Calculated properties

Li2SrSiO4 (P3121); r²SCAN+U ΔSCF; Ce³⁺ Stokes shift 0.29 eV
KGd(CO3)2 (C2/c, #15); r²SCAN+U ΔSCF; Ce³⁺ Stokes shift 0.32 eV
Gd3AlO6 (Cmc21); PBEsol ΔSCF; Ce³⁺ Stokes shift 0.51 eV
LaLuO3 (Pnma, #62); r²SCAN+U ΔSCF; Ce³⁺ Stokes shift 0.49 eV
LaMgSiO4F (C2/c); r²SCAN+U ΔSCF; Ce³⁺ Stokes shift 0.37 eV
Sr3SiO5 (P4/ncc, #130), site: Sr1; PBEsol ΔSCF; Ce³⁺ Stokes shift 0.29 eV
LaGdSiO5 (P2_1/c, #14); PBEsol ΔSCF; Ce³⁺ Stokes shift 0.54 eV
Sr2Si5N8 (Pmn2_1, #31); PBEsol ΔSCF; Ce³⁺ Stokes shift 0.34 eV